DFT results

CdZnO$_{2}$ (R3m), uniaxially strained by +3% along [0001]
functional: PET-OMat-S (machine-learned potential)
lowest Γ-point phonon frequency excluding acoustic modes (imaginary reported as negative): 68.49 cm⁻¹

Mg2Zn3O5 (Imm2), +0.5% biaxial strain in the (001) plane
functional: GGA-PBEsol
hole effective mass m$_{h}$* harmonically averaged over directions: 1.244 mₑ
ΔE vs. the undeformed cell: 0.147 meV atom⁻¹
mean in-plane normal stress in the tension-positive convention: 0.470 GPa

Sb6S2Se3Te4 (Cm)
functional: PET-OMat-S+D3(BJ) (machine-learned potential)
cell volume per atom: 28.2 Å³/atom

K$_{4}$Ag$_{2}$AsBi (Amm2), -1.5% isotropic strain within the (001) plane
functional: GGA-PBEsol
a: 6.045 Å
length of lattice vector b: 10.13 Å
lattice parameter c: 8.180 Å
mass density: 4.348 g/cm³
avg. NN distance r$_{NN}$: 2.991 Å
shortest Ag nearest-neighbour distance: 2.528 Å